Calculated properties

intermetallic Co2Pd2Ni(11-20) surface (R3m, No. 160), d_slab = 7.8 Å | PET-OMat-S (machine-learned potential) | γ_surf: 1.7 J m-2
Cr3Si (Pm-3n), Sb substituting for Cr, 1 in 24 | r2SCAN meta-GGA | cell length a: 4.524 Å | average of the 14 shortest interatomic distances from the doping site: 2.695 Å | lattice volume change on a per-atom basis: 2.993 %